r2SCAN+rVV10 predicts that Mg4Se3S (space group R3m) has a shear modulus of 18 GPa and a Young's modulus of 48 GPa.

r2SCAN+U predicts that fergusonite lanthanum niobate has a shear modulus of 39 GPa and a Young's modulus of 104 GPa.

r2SCAN+rVV10 gives BaSb2P (space group C2/m) a shear modulus of 20 GPa and a Young's modulus of 50 GPa.

DFT (r2SCAN) gives ScHf3Si4 (space group Pm) a shear modulus of 89 GPa and a Young's modulus of 221 GPa.

r2SCAN+rVV10 predicts that ScPtGe (space group Pnma) has a shear modulus of 56 GPa and a Young's modulus of 149 GPa.

r2SCAN+rVV10 gives PtTl (space group P6/mmm) a shear modulus of 44 GPa and a Young's modulus of 117 GPa.

DFT (r2SCAN) gives V2MnSi6 (space group C222) a shear modulus of 161 GPa and a Young's modulus of 373 GPa.

DFT (r2SCAN) gives Ag4In4WO4(SeO4)7 (space group Cm) a shear modulus of 20 GPa and a Young's modulus of 51 GPa.

DFT (r2SCAN) predicts that Ba6GeO8 (space group Fm-3m) has a shear modulus of 40 GPa and a Young's modulus of 102 GPa.

r2SCAN+rVV10 gives Ba3N (space group P63/mcm) a shear modulus of 6 GPa and a Young's modulus of 15 GPa.

DFT (r2SCAN) predicts that Sr5Bi3O (space group I4/mcm) has a shear modulus of 24 GPa and a Young's modulus of 59 GPa.

DFT (r2SCAN) predicts that CaPdCd2 (space group Pnma) has a shear modulus of 22 GPa and a Young's modulus of 60 GPa.

DFT (r2SCAN) gives CuAl3As2Se2 (space group P-4m2) a shear modulus of 37 GPa and a Young's modulus of 95 GPa.

r2SCAN+rVV10 predicts that GdCl3 (gadolinium chloride) (space group C2/m) has a shear modulus of 6 GPa and a Young's modulus of 14 GPa.

r2SCAN+U predicts that Co16SiO3(CO3)15 (space group R32) has a shear modulus of 60 GPa and a Young's modulus of 156 GPa.

DFT (r2SCAN) predicts that YPt2Au3 (space group Imm2) has a shear modulus of 52 GPa and a Young's modulus of 140 GPa.

r2SCAN+U predicts that MgTi5O10 (space group P21) has a shear modulus of 75 GPa and a Young's modulus of 197 GPa.

r2SCAN+rVV10 gives Rb2SiAs2 (space group Ibam) a shear modulus of 9 GPa and a Young's modulus of 25 GPa.

DFT (r2SCAN) predicts that Li2Pd2H (space group P4/mmm) has a shear modulus of 34 GPa and a Young's modulus of 90 GPa.

DFT (r2SCAN) gives TiAuAl (space group P63/mmc) a shear modulus of 63 GPa and a Young's modulus of 164 GPa.

DFT (r2SCAN) gives Zr4V4Ni3Ru (space group Amm2) a shear modulus of 55 GPa and a Young's modulus of 147 GPa.

DFT (r2SCAN) predicts that Sc4TaN5 (space group C2/m) has a shear modulus of 183 GPa and a Young's modulus of 439 GPa.

DFT (r2SCAN) gives Fe7PtN2 (space group P4/mmm) a shear modulus of 41 GPa and a Young's modulus of 115 GPa.

DFT (r2SCAN) predicts that ZnScAlO4 (space group Cmcm) has a shear modulus of 78 GPa and a Young's modulus of 204 GPa.

DFT (r2SCAN) gives SrRh6Si3As (space group P-6m2) a shear modulus of 86 GPa and a Young's modulus of 225 GPa.

DFT (r2SCAN) predicts that K4CdAs2 (space group R-3m) has a shear modulus of 8 GPa and a Young's modulus of 20 GPa.

DFT (r2SCAN) gives La2Ni15Cu2 (space group R-3m) a shear modulus of 68 GPa and a Young's modulus of 178 GPa.

r2SCAN+rVV10 gives SrSb2S4 (space group P21/c) a shear modulus of 19 GPa and a Young's modulus of 48 GPa.

DFT (r2SCAN) gives Hf6Co7Al16 (space group Fm-3m) a shear modulus of 101 GPa and a Young's modulus of 245 GPa.

DFT (r2SCAN) predicts that TiNb2B4 (space group Immm) has a shear modulus of 226 GPa and a Young's modulus of 529 GPa.

DFT (r2SCAN) predicts that La3AlO6 (space group Cmc21) has a shear modulus of 49 GPa and a Young's modulus of 130 GPa.

r2SCAN+rVV10 predicts that Mg4Hg11NiS16 (space group Fmm2) has a shear modulus of 15 GPa and a Young's modulus of 42 GPa.